According to r2SCAN+rVV10, Ag2InSiTe4 (space group Fmm2) has an elastic constant (C11) of 45.8 GPa, an elastic constant (C12) of 29.2 GPa, an elastic constant (C13) of 30.8 GPa, an elastic constant (C22) of 93.2 GPa, an elastic constant (C23) of 44.0 GPa and an elastic constant (C33) of 42.4 GPa. According to r2SCAN meta-GGA, YMgCo (space group C2/m) has a states at the Fermi level of 0.59 per eV per atom. According to r2SCAN meta-GGA, Ni₃Co₂Te₈ (space group C2/m) has a volume of 23.2 Å³/atom. At the r2SCAN meta-GGA level, Pd5Cu2Au4 (space group C2/m) shows a permittivity at 633 nm (ε1) of -9.3 and a permittivity at 633 nm (ε2) of 17. At the r2SCAN+U+rVV10 level, TlMnCrI₆ (space group P312) shows a sizes of spin moments (with spin-orbit coupling, Mn) of 4.61 μB, a sizes of spin moments (with spin-orbit coupling, Cr) of 3.25 μB and a net spin moment (with spin-orbit coupling) of 8.02 μB per formula unit. At the r2SCAN meta-GGA level, CaZn₂GaGe (space group Imm2) shows a volume of 18.8 Å³/atom. According to r2SCAN + spin-orbit coupling, KTlBe₂F₈ (space group C2/m) has a valence spin splitting of 0.00 meV, a valence spin splitting coefficient α of 0.00 eV Å, a conduction spin splitting of 0.00 meV and a conduction spin splitting coefficient α of 0.00 eV Å. According to r2SCAN+rVV10, K₂PbPaS₄ (space group P2/m) has an electrons per atom (filled shells, Pa 5f) of 1.8, a band centre from the valence band top (filled shells, Pa 5f) of -1.19 eV, an electrons per atom (filled shells, S 3p) of 4.8 and a band centre from the valence band top (filled shells, S 3p) of -3.34 eV. According to r2SCAN meta-GGA, the 119Sn Mössbauer spectrum of Pd₇Ga₂Sn (space group I4/mmm) has an isomer shift against CaSnO3 or SnO2 (Sn) of 1.58 mm/s, a quadrupole splitting (Sn) of 0.27 mm/s, a field gradient Vzz (Sn) of -3.23 ×10²¹ V/m² and a field gradient's asymmetry (Sn) of 0.00. According to r2SCAN+U+rVV10, V₃SI₇ (space group Cm) has a magnetisation of 0.20 T. At the r2SCAN meta-GGA level, TaNbFe (space group I4mm) shows an electrons per atom (filled shells, Ta 5d) of 4.0, a band centre from the Fermi level (filled shells, Ta 5d) of -2.46 eV, an electrons per atom (filled shells, Nb 4d) of 4.3, a band centre from the Fermi level (filled shells, Nb 4d) of -2.40 eV, an electrons per atom (filled shells, Fe 3d) of 6.8 and a band centre from the Fermi level (filled shells, Fe 3d) of -2.32 eV. According to r2SCAN meta-GGA, NaPdUSe₃ (space group Cmcm) has an energy above hull of 36 meV/atom, a cohesive energy of 4.25 eV/atom, a density of 6.93 g/cm³ and a formation energy with spin-orbit coupling of -1.223 eV/atom. At the r2SCAN meta-GGA level, Li₄PtRhO₆ (space group C2) shows an electron mass (along b) of 16 m_e and an electron mass (along a) of 23 m_e. According to r2SCAN+U shifted to the HSE06 gap, NaLi2CrCl6 (space group C2/c) has a refractive index at long wavelengths of 1.73, an electronic permittivity of 3.00, a refractive index at 589 nm of 1.77, a birefringence at long wavelengths of 0.013, a birefringence at 589 nm of 0.014 and a Abbe number of 27. At the r2SCAN+U level, Li2CaNpCl8 (space group P-1) shows a field gradient Vzz (Li) of 0.076 ×10²¹ V/m², a field gradient's asymmetry (Li) of 0.24, a quadrupole coupling size (Li) of 0.073 MHz, a highest NQR line (Li) of 0.037 MHz, a field gradient Vzz (Ca) of -2.75 ×10²¹ V/m² and a field gradient's asymmetry (Ca) of 0.79. According to r2SCAN+U, MgV₅O₁₂ (space group P1) has a bulk over shear modulus of 1.89, a longitudinal sound speed of 7.25 km/s, a transverse sound speed of 4.03 km/s, a mean sound speed of 4.49 km/s, a Debye temperature of 609 K and a minimum lattice thermal conductivity of 1.8 W/(m K).